Computed values

crystal, system, theory, remark, ¹⁷⁷Hf isotropic hyperfine parameter a_iso [MHz], dipolar ¹⁷⁷Hf hyperfine coupling constant T (A∥ = a_iso + 2T) [MHz]
baddeleyite-type HfO₂, "sulfur-sulfur pair (S_O–S_O), charge -1, spin 1/2, on the O site with 3 Hf at a mean 2.08 Å and the O site with 3 Hf at a mean 2.08 Å, about C1 symmetry, nucleus: Hf with 7 O at 2.07 to 2.29 Å, 3.09 Å from the atom with the most spin", HSE06 hybrid DFT, "hardly checked against measurements for such a metal; the orbital term is left out, and may be large; the isotropic part lacks core polarization", -12.9, 5.95